Computed values

rVV10 run on InScTe3 in #36 (remark: doubtful: the gap is so narrow that the bands may be inverted) finished: hole effective mass mh* harmonically averaged over directions = 0.341 mₑ
r2SCAN run on F6SrTh in #225 (remark: doubtful) finished: hole effective mass mh* harmonically averaged over directions = 1.943 mₑ
HSE06 run on Al2AsIn3Sb4 in #160 (remark: doubtful: the gap is so narrow that the bands may be inverted) finished: hole effective mass mh* harmonically averaged over directions = 0.104 mₑ
PBEsol+D3 run on CaMgSi in #216 (remark: doubtful) finished: hole effective mass mh* harmonically averaged over directions = 1.134 mₑ
PBEsol+D3(BJ) run on Br2HIRb4 in #10 (remark: doubtful) finished: hole effective mass mh* harmonically averaged over directions = 5.995 mₑ
HSE06 run on CrGa2N3 in #12 finished: hole effective mass mh* harmonically averaged over directions = 0.630 mₑ, largest atomic spin magnetic moment = 2.667 μB
r2SCAN run on LiLuNiSn in #216 finished: hole effective mass mh* harmonically averaged over directions = 0.260 mₑ
r2SCAN run on BiBrMgSe2 in #12 (remark: doubtful) finished: hole effective mass mh* harmonically averaged over directions = 1.096 mₑ
r2SCAN+D3(BJ) run on CaThF6 in Fm-3m (remark: doubtful) finished: hole effective mass mh* harmonically averaged over directions = 1.982 mₑ
r2SCAN+SOC run on Ba2MgS4Sr in #10 finished: hole effective mass mh* harmonically averaged over directions = 0.577 mₑ
r2SCAN+rVV10 run on CdZn3SeTe3 in Pmm2 finished: hole effective mass mh* harmonically averaged over directions = 0.241 mₑ
PBEsol run on AlIn2N4Y in #111 finished: hole effective mass mh* harmonically averaged over directions = 1.084 mₑ, modulus of rigidity (Hill average) = 47.80 GPa, Hill Young's modulus EH = 128.9 GPa, elastic stiffness constant C11 = 190.2 GPa, elastic stiffness constant C12 = 122.9 GPa